First-principles data

1. trigonal MnZnO$_2$ [P3m1, trigonal]: rigid-ion Morse (force field) (remark: not the ground state) Hill shear modulus 26.63 GPa, Young's modulus (Voigt–Reuss–Hill average) 74.05 GPa, C$_{11}$ 155.7 GPa, C$_{12}$ 103.7 GPa, C$_{13}$ 94.27 GPa, C$_{33}$ 126.9 GPa
2. wurtzite Si$_{0.5}$Ge$_{0.5}$: GFN1-xTB (tight binding) Hill shear modulus 37.86 GPa, Young's modulus (Voigt–Reuss–Hill average) 97.34 GPa, structural energy difference relative to the R3 form 13.71 meV atom⁻¹
3. orthorhombic GeZr$_3$O$_8$ [C222, orthorhombic]: MACE-MPA-0+D3(BJ) (machine-learned potential) Hill shear modulus 39.55 GPa, Young's modulus (Voigt–Reuss–Hill average) 109.7 GPa
4. trigonal CaTiO$_2$Se [P3m1, trigonal]: MACE-MPA-0 (machine-learned potential) Hill shear modulus 39.46 GPa, Young's modulus (Voigt–Reuss–Hill average) 104.9 GPa, C$_{11}$ 132.9 GPa, C$_{12}$ 90.48 GPa, C$_{13}$ 73.43 GPa, C$_{33}$ 186.4 GPa
5. CuAu-ordered Ga2AsSb [P-4m2]: DFT (PBEsol) Hill shear modulus 35.00 GPa, Young's modulus (Voigt–Reuss–Hill average) 87.55 GPa, C$_{11}$ 110.2 GPa, C$_{12}$ 23.15 GPa, C$_{13}$ 42.01 GPa, C$_{33}$ 92.43 GPa
6. CdHgSe2 [P3m1]: MACE-MPA-0 (machine-learned potential) Hill shear modulus 12.81 GPa, Young's modulus (Voigt–Reuss–Hill average) 34.65 GPa, C$_{11}$ 56.68 GPa, C$_{12}$ 33.68 GPa, C$_{13}$ 25.77 GPa, C$_{33}$ 67.27 GPa
7. monoclinic CdCo$_3$O$_4$ [Pm, monoclinic]: MACE-MPA-0 (machine-learned potential) (remark: not the ground state) Hill shear modulus 34.40 GPa, Young's modulus (Voigt–Reuss–Hill average) 95.10 GPa
8. tetragonal MgHfAs$_2$ [I$\bar{4}$2d, tetragonal]: PET-OMat-S (machine-learned potential) Hill shear modulus 14.46 GPa, Young's modulus (Voigt–Reuss–Hill average) 39.82 GPa, C$_{11}$ 70.21 GPa, C$_{12}$ 44.79 GPa, C$_{13}$ 47.08 GPa, C$_{33}$ 68.26 GPa
9. cubic CsGeBr$_3$: PBEsol+D3 Hill shear modulus 17.43 GPa, Young's modulus (Voigt–Reuss–Hill average) 43.92 GPa, C$_{11}$ 65.22 GPa, C$_{12}$ 13.17 GPa, C$_{44}$ 13.25 GPa
10. trigonal SnGe$_4$Si [P3m1, trigonal]: PET-OMat-S (machine-learned potential) Hill shear modulus 36.02 GPa, Young's modulus (Voigt–Reuss–Hill average) 88.29 GPa, C$_{11}$ 104.2 GPa, C$_{12}$ 28.39 GPa, C$_{13}$ 24.87 GPa, C$_{33}$ 118.3 GPa
11. TiSn2N4 [I-42d]: PET-MAD-S 1.6 (machine-learned potential) Hill shear modulus 48.92 GPa, Young's modulus (Voigt–Reuss–Hill average) 131.6 GPa, C$_{11}$ 168.7 GPa, C$_{12}$ 129.5 GPa, C$_{13}$ 120.3 GPa, C$_{33}$ 196.3 GPa
12. trigonal ordered Cd$_{0.5}$Hg$_{0.5}$Se$_{0.5}$Te$_{0.5}$ [P3m1, trigonal]: MACE-MPA-0 (machine-learned potential) Hill shear modulus 12.97 GPa, Young's modulus (Voigt–Reuss–Hill average) 34.80 GPa, C$_{11}$ 55.38 GPa, C$_{12}$ 30.73 GPa, C$_{13}$ 23.79 GPa, C$_{33}$ 62.14 GPa